Calculated properties

1. LaAlS3 (Pm-3m): SevenNet-l3i5 (machine-learned potential) ΔEf -1.43 eV atom⁻¹
2. CsNaCd2Sb2 (P-3m1): PET-MAD-S 1.6 (machine-learned potential) ΔEf -0.50 eV atom⁻¹
3. orthorhombic Ti4CoGa3 (Pmm2, No. 25): DFT-PBEsol ΔEf -0.45 eV atom⁻¹
4. tetragonal TiSiO4 (I-4m2, No. 119): DFT-PBEsol ΔEf -2.85 eV atom⁻¹
5. orthorhombic NaCuIn2Se4 (Aem2, No. 39): DFT-PBEsol ΔEf -0.53 eV atom⁻¹
6. orthorhombic CuAsTe (Pbcn, No. 60): rev-vdW-DF2 (remark: doubtful: it includes the strain energy of another functional's geometry) ΔEf 0.01 eV atom⁻¹
7. monoclinic Ag2AuSn4 (C2/m, No. 12): DFT-r2SCAN ΔEf 0.03 eV atom⁻¹
8. tetragonal NdSCl (P4/nmm, No. 129): SevenNet-0 (machine-learned potential) ΔEf -2.14 eV atom⁻¹
9. MnPd8 (I4/mmm), spins ferromagnetic: DFT (LDA) (remark: doubtful: it includes the strain energy of another functional's geometry) ΔEf -0.04 eV atom⁻¹
10. trigonal Mo2Si (P-31m, No. 162): LAK (remark: doubtful: it includes the strain energy of another functional's geometry) ΔEf 0.28 eV atom⁻¹
11. orthorhombic Ni5Al6 (Immm, No. 71): MS1 (remark: doubtful: it includes the strain energy of another functional's geometry) ΔEf -0.66 eV atom⁻¹
12. monoclinic RuBi2 (C2/m, No. 12): PET-OMat-S (machine-learned potential) ΔEf 0.16 eV atom⁻¹
13. tetragonal SrYFe2O5 (P4/mmm, No. 123): DFT-HSE06 (remark: doubtful: it includes the strain energy of another functional's geometry) ΔEf -2.46 eV atom⁻¹
14. rhombohedral GeSb2Se2Te2 (R-3m, No. 166): SevenNet-l3i5 (machine-learned potential) ΔEf -0.02 eV atom⁻¹
15. monoclinic PbSn2ZnS4 (P2/m, No. 10): DFT-HSE06 (remark: doubtful: it includes the strain energy of another functional's geometry) ΔEf -0.37 eV atom⁻¹
16. tetragonal Co2Pt2Cu3 (I4mm, No. 107): DFT-HSE06 (remark: doubtful: it includes the strain energy of another functional's geometry) ΔEf -0.19 eV atom⁻¹